Simulation summary

[HISS] C dangling bond (backed by three Si, a C adatom over a second-layer C) with added H near the interface of SiO2 on the polar faces of 4H-SiC, a-SiO₂, 0.4 Å from interface 1 with the Si-terminated (0001) face of 4H-SiC (remark: one site in one model; a metastable level in HSE06; a lower structure may be missing; the defect moves or rebonds away from this site; the same calculation in HSE06 missed its lab check): transition level above valence band of 4H-SiC (+2/+1) = 1.62 eV